Simulation summary

Calculations on CuAgGa4As2Te4 (C222) with PET-MAD-S 1.6 (machine-learned potential) yield a volume of 27 Å3/atom.